Computed values

Task: estimate the LDA result for tetragonal Ag3Cu3N2 (P-4m2) (-1.5% uniaxial strain along [110]).
Answer: electron effective mass m* 0.62 m0

Q: What does PBEsol give for monoclinic ordered In0.5Ga0.5Sb (Cm)?
A: The average DOS within approximately ±0.2 eV of the Fermi level is 0.404 states/eV per atom and the average v_F is 8.991 10⁵ m/s.

Q: What does PBEsol give for rhombohedral Sc2Ni2SnS (R3m)?
A: The mean atomic volume is 16.8 Å³/atom.

Task: estimate the PBE result for rhombohedral Ga2Al5P2As5 (R3m).
Answer: length of lattice vector a 4.011 Å, c-axis length 68.74 Å, mass density 3.698 g/cc and mean NN distance 2.441 Å